Crystal  Case  Theory  Mo-Cl distance in the transition state (breaking bond) [Å]  Magnitude of the transition state's imaginary frequency (rigid slab) [cm-1]  Net Bader charge on the adsorbate in the transition state [e]  Zero-point correction to the forward barrier [eV]
the reaction MoOCl4* → MoOCl3* + Cl* on Mo(110) precovered with 23.2 B per nm²  1.12 nm² cell  rev-vdW-DF2  3.06  49  -1.15  -0.01